First-principles data

crystal	symmetry	case	method	remark	result
magnesium iron fluoride (MgFeF₆)	R3̄	+1.6% biaxial strain in the (0001) plane	r²SCAN	without LO-TO splitting	highest optical phonon frequency at Γ 617 cm^-1
AlWN3	P21/m	-	HSE06	-	electron effective mass 0.63 m₀